Computed values

## SnPtS₂Se₂, sheet, uniaxial strain ε_yy = +2%, y in-plane and ⊥ shortest lattice vector
rev-vdW-DF2 results
average electron effective mass: 0.50 m_e